Computed values

r²SCAN+rVV10 with PBEsol's Born charges and ε∞ predicts that a (001) superlattice of rock-salt MgO and BeO (3 and 1 cation planes in turn, stress-free, space group P21, pseudocubic axes a ≤ b, single domain at 0 K and fixed strain) (remark: not checked against measurements; functionals disagree over twofold along one direction; functionals give different space groups; r2SCAN+rVV10 misses the rise in permittivity seen in real (Be,Mg)O films) has a smallest principal component of the static permittivity tensor of 8.77, an intermediate principal component of the diagonalized static dielectric tensor of 9.35 and a largest principal static dielectric constant of 12.3. DFT (PBEsol) predicts that rutile TiO2 with 1 Mg for Ti and 1 O vacancy in 8 formula units (lowest arrangement found, (110) film at -2% biaxial strain, space group Cm, the ideal rutile cell's axes a ≤ b, single domain at 0 K and fixed strain) (remark: the same calculation in r2SCAN+rVV10 missed its lab check; for one orientation of the dopants; the cell is polar, so this may be a frozen ferroelectric's response; undoped rutile TiO2 comes out much too soft) has a smallest principal component of the static permittivity tensor of 31.7, an intermediate principal component of the diagonalized static dielectric tensor of 43.9 and a largest principal static dielectric constant of 77.4. r²SCAN+rVV10 with PBEsol's Born charges and ε∞ predicts that oxygen-deficient Al-doped rutile TiO₂ (2 Ti-site Al and 1 O vacancy in 16 f.u.) (lowest arrangement found, (110) film strained 50% of the way to the lattice of IrO2, space group Cm, the ideal rutile cell's axes a ≤ b, single domain at 0 K and fixed strain) (remark: this method missed its lab check; the rutile cell can't hold a distortion that may lower it; for one orientation of the dopants; the cell is polar, so this may be a frozen ferroelectric's response; undoped rutile TiO2 comes out much too soft) has a smallest principal component of the static permittivity tensor of 70.2, an intermediate principal component of the diagonalized static dielectric tensor of 73.4 and a largest principal static dielectric constant of 93.7. r²SCAN+rVV10 with PBEsol's Born charges and ε∞ gives TiO₂ (rutile phase, 8-f.u. supercell, 4 Ti replaced with Si) (one special quasirandom structure, stress-free, Cm, axes referred to ideal rutile with a ≤ b, single-domain state at 0 K, strain held fixed) (remark: this method missed its lab check; the cell is polar, so this may be a frozen ferroelectric's response; undoped rutile TiO2 comes out much too soft) a smallest principal component of the static permittivity tensor of 28.9, an intermediate principal component of the diagonalized static dielectric tensor of 31.1 and a largest principal static dielectric constant of 42.4.